compound & system & theory & remark & carbon-13 contact hyperfine coupling [MHz] & dipolar ¹³C hyperfine coupling constant T (A∥ = a$_{iso}$ + 2T) [MHz] \\
\hline
beta-SiC & substitutional O impurity at the C site paired with a Si vacancy (O$_\text{C}$–V$_\text{Si}$), 3C polytype, charge -1, spin 1/2, about Cs symmetry, nucleus: C with 3 Si at 1.83 Å, with the most spin & r2SCAN on HSE06 geometries & in a test radical the isotropic part was over 25% off the all-electron value & 170 & 57.5 \\